First-principles data

Q: What does r2SCAN+rVV10 give for the etch step (*O)Si(CH3)3 + HCl(g) → (*O)SiCl(CH3)2 + CH4(g) (HCl replacing CH3) on trimethylsilyl-passivated SiO2 (101) surface (α-cristobalite model) with 2.4 ≡Si-O-SiMe3 and 2.4 OH per nm² (1.63 nm² slab cell)?
A: The r(Si–Cl) for the newly formed bond, product is 2.07 Å.

Task: estimate the r2SCAN+rVV10 result for the etch step (*Si)3Si• + CCl4(g) → (*Si)3SiCl + CCl3(g) (the dangling bond taking Cl from CCl4) on Si(111) with one F on each top Si atom (1.15 nm² slab cell).
Answer: r(Si–Cl) for the newly formed bond, product 2.06 Å